Calculated properties

monoclinic C$_{8}$H$_{8}$Cl$_{4}$ (P2$_{1}$/c)
functional: HSE06+D3
calculated direct band gap: 5.023 eV
direction-averaged hole mass m$_{h}$ (harmonic mean): 1.899 m_0